Crystal & Symmetry & Method & Result \\
\hline
Al$_2$TaAsO$_8$ & No. 65 & SevenNet-l3i5 (machine-learned potential) & G$_{Hill}$ 119.2 GPa; modulus of elasticity (Hill average) 297.9 GPa; Poisson's ratio (Hill) 0.250; aggregate compressional wave velocity V$_P$ 7.669 km s⁻¹; aggregate shear-wave velocity V$_S$ 4.429 km s⁻¹; Θ$_D$ (elastic) 680.2 K \\
Ba$_2$Zn$_4$AlGaPb$_2$ & No. 38 & r2SCAN+rVV10 & formation enthalpy -0.35 eV/atom \\